First-principles data

rhombohedral Ba2Ni2Si (R-3m) by r2SCAN+rVV10 -> mean net atomic charge of Ba from Bader analysis 0.74 e, mean net atomic charge of Ni from Bader analysis -0.57 e, mean net atomic charge of Si from Bader analysis -0.22 e
Nb6MoFe (I4/mmm) by DFT-r2SCAN -> mean net atomic charge of Nb from Bader analysis 0.22 e, mean net atomic charge of Mo from Bader analysis -0.69 e, mean net atomic charge of Fe from Bader analysis -0.64 e
trigonal Cs3HF2 (P-3m1) by r2SCAN+rVV10 -> mean net atomic charge of Cs from Bader analysis 0.85 e, mean net atomic charge of H from Bader analysis -0.76 e, mean net atomic charge of F from Bader analysis -0.89 e
monoclinic KDy(SO4)2·H2O (P2_1/c) by DFT-r2SCAN -> mean net atomic charge of K from Bader analysis 0.91 e, mean net atomic charge of Dy from Bader analysis 2.35 e, mean net atomic charge of H from Bader analysis 0.64 e, mean net atomic charge of S from Bader analysis 4.10 e, mean net atomic charge of O from Bader analysis -1.41 e
rhombohedral K3Sc3ZrTe8 (R-3m) by r2SCAN+rVV10 -> mean net atomic charge of K from Bader analysis 0.79 e, mean net atomic charge of Sc from Bader analysis 1.71 e, mean net atomic charge of Zr from Bader analysis 1.86 e, mean net atomic charge of Te from Bader analysis -1.17 e
tetragonal FePd6Zn2 (P4_2/mnm) by DFT-r2SCAN -> mean net atomic charge of Fe from Bader analysis 0.83 e, mean net atomic charge of Pd from Bader analysis -0.31 e, mean net atomic charge of Zn from Bader analysis 0.51 e
InGa4 (I4/mmm) by DFT-r2SCAN -> mean net atomic charge of In from Bader analysis 0.36 e, mean net atomic charge of Ga from Bader analysis -0.09 e
tetragonal FeAuAl2 (P4/mmm) by DFT-r2SCAN -> mean net atomic charge of Fe from Bader analysis -1.81 e, mean net atomic charge of Au from Bader analysis -1.67 e, mean net atomic charge of Al from Bader analysis 1.74 e
Ge2SbS3 (P21/m) by r2SCAN+rVV10 -> mean net atomic charge of Ge from Bader analysis 0.79 e, mean net atomic charge of Sb from Bader analysis 0.74 e, mean net atomic charge of S from Bader analysis -0.78 e
monoclinic K2MoO2(P2O7) (C2/c) by DFT-r2SCAN -> mean net atomic charge of K from Bader analysis 0.90 e, mean net atomic charge of Mo from Bader analysis 2.85 e, mean net atomic charge of P from Bader analysis 3.87 e, mean net atomic charge of O from Bader analysis -1.38 e
trigonal Hf4Ga2CN (P-3m1) by DFT-r2SCAN -> mean net atomic charge of Hf from Bader analysis 1.62 e, mean net atomic charge of Ga from Bader analysis -1.11 e, mean net atomic charge of C from Bader analysis -2.25 e, mean net atomic charge of N from Bader analysis -2.02 e
CsTlAgI3 (P21/m) by r2SCAN+rVV10 -> mean net atomic charge of Cs from Bader analysis 0.81 e, mean net atomic charge of Tl from Bader analysis 0.58 e, mean net atomic charge of Ag from Bader analysis 0.31 e, mean net atomic charge of I from Bader analysis -0.57 e
rhombohedral Ti4NbS8 (R-3m) by DFT-r2SCAN -> mean net atomic charge of Ti from Bader analysis 1.74 e, mean net atomic charge of Nb from Bader analysis 1.79 e, mean net atomic charge of S from Bader analysis -1.10 e
TlCu4Se3 (P4/mmm) by DFT-r2SCAN -> mean net atomic charge of Tl from Bader analysis 0.60 e, mean net atomic charge of Cu from Bader analysis 0.41 e, mean net atomic charge of Se from Bader analysis -0.74 e
orthorhombic B2SO6 (Ibam) by DFT-r2SCAN -> mean net atomic charge of B from Bader analysis 2.46 e, mean net atomic charge of S from Bader analysis 4.12 e, mean net atomic charge of O from Bader analysis -1.51 e
orthorhombic NiRuSi (Pnma) by DFT-r2SCAN -> mean net atomic charge of Ni from Bader analysis -0.32 e, mean net atomic charge of Ru from Bader analysis -0.33 e, mean net atomic charge of Si from Bader analysis 0.65 e
tetragonal CaPt3Si (I4mm) by DFT-r2SCAN -> mean net atomic charge of Ca from Bader analysis 1.46 e, mean net atomic charge of Pt from Bader analysis -1.07 e, mean net atomic charge of Si from Bader analysis 1.73 e
tetragonal Pd2RhSb (P4/mmm) by DFT-r2SCAN -> mean net atomic charge of Pd from Bader analysis -0.22 e, mean net atomic charge of Rh from Bader analysis -0.25 e, mean net atomic charge of Sb from Bader analysis 0.68 e
monoclinic CaBi2O4 (C2/m) by r2SCAN+rVV10 -> mean net atomic charge of Ca from Bader analysis 1.58 e, mean net atomic charge of Bi from Bader analysis 1.82 e, mean net atomic charge of O from Bader analysis -1.31 e
trigonal Nb6Mo2Ga (P-3m1) by DFT-r2SCAN -> mean net atomic charge of Nb from Bader analysis 0.36 e, mean net atomic charge of Mo from Bader analysis -0.75 e, mean net atomic charge of Ga from Bader analysis -0.67 e
triclinic C17H15BrN2O2 (P-1) by r2SCAN+rVV10 -> mean net atomic charge of C from Bader analysis 0.24 e, mean net atomic charge of H from Bader analysis 0.06 e, mean net atomic charge of O from Bader analysis -1.16 e, mean net atomic charge of N from Bader analysis -1.32 e, mean net atomic charge of Br from Bader analysis -0.06 e
YFeC (Imma) by DFT-r2SCAN -> mean net atomic charge of Y from Bader analysis 1.58 e, mean net atomic charge of Fe from Bader analysis 0.11 e, mean net atomic charge of C from Bader analysis -1.70 e
orthorhombic Mg8AgAu2 (Immm) by DFT-r2SCAN -> mean net atomic charge of Mg from Bader analysis 1.43 e, mean net atomic charge of Ag from Bader analysis -3.61 e, mean net atomic charge of Au from Bader analysis -3.93 e
cubic Bi13O20 (I23) by DFT-r2SCAN -> mean net atomic charge of Bi from Bader analysis 1.89 e, mean net atomic charge of O from Bader analysis -1.23 e